First-principles data

## monoclinic YAuS<sub>2</sub> (#10)
hybrid DFT (HSE06) results
calculated E<sub>g</sub>: 1.9 eV

## rhombohedral Ga<sub>7</sub>P<sub>6</sub>Sb (#160), on the lattice of In7P6Sb
DFT (PBEsol) results
calculated E<sub>g</sub>: 0.0 eV